DFT results

With DFT-PBEsol, we obtain for PdAuAg4 (C2/m) a density of electronic states g(E) within roughly 0.4 eV on either side of the Fermi level of 0.290 states/eV per atom.

Calculations on Te substituting for Se (site 3 of 3) in In5GaSe3S3 (P3m1) (8.33% Te) with HSE06+D3 yield a calculated widest DOS gap near the Fermi level EF of 1.425 eV and a calculated highest occupied to lowest unoccupied eigenvalue gap of 1.425 eV.